Calculated properties

Cl at the asymmetric 52.2° grain boundary (3 -4 0)/(2 -11 10) (Σ75) in bcc Mo, lowest arrangement found, 1.34 solute atoms per nm² by DFT-PBEsol (remark: not checked against measurements; the solute changed the boundary's structure; a lower structure may exist) → segregation energy from its most stable site in bulk Mo, mean per solute atom (negative if bound) -2.58 eV